Simulation summary

## CoYC2 (space group Amm2), r2SCAN structure, axes a < b < c
LAK results
product ρλ of resistivity and mean free path (constant mean free path, along a): 20.9 ×10⁻¹⁶ Ω m²
product ρλ of resistivity and mean free path (constant mean free path, along b): 34.6 ×10⁻¹⁶ Ω m²
product ρλ of resistivity and mean free path (constant mean free path, along c): 35.8 ×10⁻¹⁶ Ω m²
product ρλ of resistivity and mean free path (constant mean free path, from the conductivity's mean over directions): 28.7 ×10⁻¹⁶ Ω m²

## nitrogen substituting for oxygen in amorphous indium gallium oxide with In:Ga = 3:1, at an O site originally bonded to Ga at 1.95 Å, In at 2.14 Å, In at 2.26 Å, In at 2.45 Å
r²SCAN results
remark: a learned potential made the glass; not checked against measurements, and a related check on crystals missed; a single hole may be bound too weakly; one site in one model
effective correlation energy U: -0.02 eV

## AlH3(ads) on W(110)
r²SCAN+rVV10//rev-vdW-DF2 results
remark: the same calculation in rev-vdW-DF2 missed its lab check on binding energies
harmonic free energy of adsorption at 10 Pa (200 °C): -2.76 eV
harmonic free energy of adsorption at 10 Pa (300 °C): -2.52 eV
harmonic free energy of adsorption at 10 Pa (400 °C): -2.29 eV

## IGZO (InGaZnO4) (space group P2/m), Hg on the Ga site (Hg_Ga), Ga and Zn ordered in rows, charge 0, spin 1/2, about Cs symmetry, nucleus: O with 1 Hg at 2.09 Å and 3 In at 2.19 to 2.22 Å, 4.27 Å from the atom with the most spin
r²SCAN on HSE06 geometries results
quadrupole coupling eQVzz/h of ¹⁷O: -5.15 MHz
net spin on the atom (in its Voronoi cell): 0.142 electrons

## amorphous Ga-Zn-O with Ga:Zn = 5:1, O atom (bonded to 2 Ga and 1 Zn at 1.86 to 2.04 Å) (the higher in coupling of 2 such), defect-free, quenched sample 2
r²SCAN results
remark: such values missed their lab check; a learned potential made the glass
quadrupole coupling C_Q of ¹⁷O: 5.60 MHz
field-gradient asymmetry η: 0.85

## the gas-phase dissociative electron attachment e⁻ + GeHI3 → GeHI2⁻ + I
B2GP-PLYP-D3(BJ)//ωB97X-D3(BJ) results
remark: not checked against measurements
thermochemical threshold energy at 0 K: -0.59 eV

## monoclinic zirconia (space group P2_1/c), Nb on the Zr site (Nb_Zr), charge +1, atom: Zr with 7 O at 2.05 to 2.24 Å, 3.9 Å from the defect
PBEsol ΔSCF on r²SCAN geometries results
remark: such values missed their lab check, which had only other elements
core-level Zr 3d binding-energy shift (relative to the perfect crystal): 0.25 eV

## molybdenite (molybdenum disulfide) (space group P6_3/mmc), Ag at an interstitial site (Ag_i)
DD-RSH-CAM results
distance from the Ag atom to its nearest neighbour, S (charge +1): 2.54 Å
distance from the Ag atom to its nearest neighbour, S (charge 0): 2.54 Å

## GaF3(01-12) with one added GaF3 unit, reaction Ga* + F* + Hacac(g) → Ga(acac)* + HF(g) at the added Ga atom (originally bonded to 6 F), 2.01 nm² cell
RPBE//r²SCAN+rVV10 results
remark: not checked against measurements
reaction energy of the ligand's uptake: 0.47 eV

## SiF4 adsorbed on the Si-terminated (10-11) surface of hexagonal MoSi2
optB88-vdW//rev-vdW-DF2 results
remark: the same calculation in rev-vdW-DF2 missed its lab check
adsorption energy (negative if bound): -0.30 eV
formation energy (against HF(g), SiH4(g) and H2(g)): -5.65 eV

## nickel monoaluminide (NiAl) (space group Pm-3m), substrate-free layer, 1.29 nm thick, parallel to the (100) plane, 9 atomic layers, both faces Al-terminated, with 6.1 F atoms/nm² adsorbed in an ordered layer on the top face
r²SCAN results
relaxed interlayer spacing (layers 1 and 2 from the top): 1.309 Å
relaxed interlayer spacing (layers 2 and 3 from the top): 1.508 Å
relaxed interlayer spacing (layers 3 and 4 from the top): 1.426 Å

## gas-phase dissociative ionization e⁻ + Mo(EtCp)(CO) → Mo(CO) + EtCp⁺ + 2 e⁻
PBE0-D3(BJ)//ωB97X-D3(BJ) results
remark: not checked against measurements; a ground state's spin is unsure
thermochemical threshold energy at 0 K: 11.80 eV

## m-Hf0.5Zr0.5O2 (011) slab in vacuum (P21/c, 8 cation layers), Hf and Zr in alternate planes, at -1.5% biaxial strain, bare
r²SCAN+rVV10 results
remark: not checked against measurements
effective coordination number in cation layer 1 (counted from the face with the higher vacuum level): 5.2
effective coordination number in cation layer 2 (counted from the face with the higher vacuum level): 6.0
effective coordination number in cation layer 3 (counted from the face with the higher vacuum level): 6.7
effective coordination number in cation layer 4 (counted from the face with the higher vacuum level): 6.7
effective coordination number in cation layer 5 (counted from the face with the higher vacuum level): 6.7
effective coordination number in cation layer 6 (counted from the face with the higher vacuum level): 6.7

## CHCCHCHCC* → CHCCH* + CHCC* step on the Si-terminated PtSi(011) surface, indexed with b < a < c
r²SCAN+rVV10//rev-vdW-DF2 results
remark: not checked against measurements
reaction energy (each species adsorbed separately): 0.76 eV

## pentatungsten trisilicide (W5Si3) (space group I4/mcm), off-center O on the W site, the 4b W site
LAK + defect scattering theory results
remark: not checked against measurements; spin-orbit coupling would change it
residual resistivity in the dilute limit (averaged over directions): 58.9 μΩ cm per at.%

## B2 RhSc (space group Pm-3m), r2SCAN structure
PBEsol + Boltzmann transport with a constant mean free path results
remark: the same calculation in r2SCAN missed its lab check
ordinary weak-field Hall coefficient at 295 K (negative if electron-like): 1.27 ×10⁻¹⁰ m³/C

## gaseous BMe2(O2CH)
PBE0-D3(BJ) results
dipole moment: 1.60 D
HOMO energy: -8.72 eV
theoretical HOMO-LUMO gap: 7.79 eV
zero-point energy: 269.6 kJ/mol
standard entropy at 298 K: 330 J/(mol K)
harmonic wavenumber of the strongest infrared band: 1654 cm-1

## *SiF(CH3)3 → *Si(CH3)3 + *F over Ir(111)
harmonic transition-state theory on r²SCAN+rVV10//rev-vdW-DF2 results
remark: the same calculation in rev-vdW-DF2 missed its lab check on barriers
log10 of the forward rate constant in s⁻¹ (200 °C): 0.3
log10 of the forward rate constant in s⁻¹ (300 °C): 2.3
log10 of the forward rate constant in s⁻¹ (400 °C): 3.7
log10 of the backward rate constant in s⁻¹ (300 °C, per site at unit coverages): 8.3
log10 of the reaction probability per collision from the gas (300 °C): -8.3

## SiO2(101) (α-cristobalite, 4.9 NH2/nm²), reaction N-H* + AlCl3 → N-AlCl2* + HCl (first ligand exchange), 1.63 nm² cell
transition-state theory on ωB97M-V//r²SCAN+rVV10 results
remark: r2SCAN+rVV10 missed its lab check on barriers; a higher saddle may lie on the way; the products lie above the transition state; the surface is metastable, as it has a lower form
log10 of the rate constant of crossing the barrier in s⁻¹ (from the adsorbed state, 100 °C): -3.4
log10 of the rate constant of crossing the barrier in s⁻¹ (from the adsorbed state, 200 °C): -0.2
log10 of the rate constant of crossing the barrier in s⁻¹ (from the adsorbed state, 300 °C): 1.9
log10 of the rate constant of crossing the barrier in s⁻¹ (from the adsorbed state, 400 °C): 3.3

## (Gd + F)-doped rutile TiO2 (8-f.u. cell, 1 Ti replaced with Gd, 1 O replaced with F), lowest arrangement found, stress-free, space group P1
DD-PBE0 on r²SCAN+rVV10 geometries results
remark: not checked against measurements; 4f levels left out
theoretical band gap: 3.7 eV

## gas-phase reaction Zr(NMe2)(OH)3 → Zr(NMe2)(OH)2 + OH
PBE0-D3(BJ) results
remark: not checked against measurements
bond dissociation enthalpy at 298 K: 501.4 kJ/mol
reaction entropy at 298 K and 1 bar: 132 J/(mol K)

## amorphous Si3N4 with 4.3 NH2 and 4.3 NH per nm², Mo(CO)6 adsorbed on a full inhibitor layer of HCOOH (bound by HCOOH + NH2* → CHO2* + NH3; 4.3 per nm²), less one molecule per cell,, 1.16 nm² cell
optB88-vdW//r²SCAN+rVV10 results
remark: not checked against measurements; one patch of a glass that a learned potential made; the slab has a lower form
molecular adsorption energy (negative if bound): -0.77 eV

## scission of SiCl2F2* into SiClF2* and Cl* on the (100) face of the δ phase of Ni2Si terminated by Ni (axes b < a < c)
RPBE//rev-vdW-DF2 results
energy of the transition state relative to the gas-phase reactant: 0.47 eV

## the reaction Cu(dmap)2* → Cu(CH3N(CH3)CH2CH(CH2)O)(dmap)* + H* on Al-terminated θ-CuAl2(001) precovered with 1.1 dmap per nm², 1.83 nm² cell, dmap: 1-dimethylamino-2-propoxide
rev-vdW-DF2 results
remark: the surface itself rearranges
C-H distance in the transition state (breaking bond): 1.58 Å
magnitude of the transition state's imaginary frequency (rigid slab): 1303 cm-1
net Bader charge on the adsorbate in the transition state: -3.03 e
zero-point correction to the forward barrier: -0.22 eV

## reaction HCl + GaCl2(AsH2)(H2O) → AsH3 + GaCl3(H2O) in aqueous solution, undissociated molecules at 1 mol/L in pure water, no explicit solvent
r²SCAN-D4/SMD//B3LYP-D4 results
remark: checked against only a few measurements
Gibbs energy of reaction at 25 °C: -55.1 kJ/mol

## Au (space group Fm-3m), free-standing 4.05 nm thick (111) film, 17 atomic layers, 300 K, current along [1-21]
r²SCAN results
remark: not checked against measurements
ballistic conductance per width: 43.3 G₀/nm
ballistic conductance per cross-sectional area: 0.827 ×10¹⁵ S/m²
ratio to the bulk's ballistic conductance per area: 0.956
ratio to the bulk's conductivity (at the same constant relaxation time): 0.946

## amorphous In-Ga-Zn oxide (In:Ga:Zn = 1:3:2), Ga atom (neighbours O at 1.81, 1.81, 1.85 and 1.94 Å; nearest metal Ga at 2.99 Å; 1.97 Å from the defect) at an O vacancy (charge +2; the missing O was bonded to 2 In and 1 Ga; nearest metals Ga at 2.0 Å, Ga at 2.4 Å, In at 2.4 Å, In at 3.0 Å and Ga at 3.0 Å)
LAK ΔSCF on r²SCAN geometries results
remark: not checked against measurements; a learned potential made the glass; includes a lasting rearrangement of the glass; without the cell's charged background, about 0.2 eV higher per unit of positive charge
core-level Ga 2p binding-energy shift (relative to its element's mean in the defect-free film): 0.71 eV

## amorphous In2O3, O atom (bonded to 4 In; 2.89 Å from the defect) at an O vacancy (charge +2; the missing O was bonded to 3 In; nearest metals In at 2.1 Å, In at 2.5 Å, In at 3.3 Å, In at 3.4 Å and In at 3.5 Å)
r²SCAN results
remark: such values missed their lab check; a learned potential made the glass; includes a lasting rearrangement of the glass
quadrupole coupling C_Q of ¹⁷O: -4.00 MHz
field-gradient asymmetry η: 0.04

## bare Mo(110) surface, Al atom (in CH3Al; bonded to C, and to 4 Mo of the surface) of the adsorbed product of the step AlMe2* → AlMe* + Me* (earlier: AlMe3 monomer dissociates at its bond to Me), coverage 0.89 per nm²
PBEsol ΔSCF on r²SCAN+rVV10 geometries results
remark: its lab check passed, but had no case like this; its calibration, in a metal, may not carry over; the product may have lower forms
core-level Al 2p3/2 binding energy (from the Fermi level, calibrated to one measured line): 72.07 eV

## C (space group Fd-3m), vacancy of C next to a vacancy of C, charge 0, spin 1, about C2 symmetry, nucleus: C with 4 C at 1.53 to 1.55 Å, 2.43 Å from the atom with the most spin, mean of 6 alike
HSE06 results
remark: the ground state is unsure; may be spin-contaminated
principal ¹³C hyperfine value (smallest in size): 12.1 MHz
principal ¹³C hyperfine value (middle in size): 12.2 MHz
principal ¹³C hyperfine value (largest in size): 18.7 MHz
core-polarization part of the isotropic ¹³C hyperfine coupling: -1.98 MHz

## aqueous conversion of [Ga(C6H4O2)(OH)(H2O)3] (octahedral, singlet, ligand bound by 2 phenolic O) to [Ga(C6H5O2)(OH)2(H2O)] (tetrahedral, singlet, ligand bound by 1 phenolic O, protonated at phenolic O), balanced by liquid water; ligand, in any protonation state: catecholate
LC-ωPBE-D3(BJ)/SMD//B3LYP-D4 with no outer waters results
remark: not checked against measurements
standard Gibbs energy change at 25 °C: 9.5 kJ/mol

## reaction Ru(EtCp)2(g) + 4 HCHO(g) → Ru(s) + 7 C2H2(g) + 4 CO(g) + 6 H2(g)
CCSD(T) with measured sublimation enthalpies results
reaction enthalpy at 298 K: 15.59 eV